| compound | space group | system | theory | remark | surface binding energy per adsorbed H atom with respect to ½ H₂ (negative if favourable, not ZPE-corrected) [eV] |
|---|---|---|---|---|---|
| elemental ruthenium | P6₃/mmc | free-standing 0.64 nm thick (0001) film, 3 atomic planes, ordered array of 7.9 H adatoms per nm² on the upper surface | PBEsol on rescaled r2SCAN geometries | not checked against measurements | -0.71 |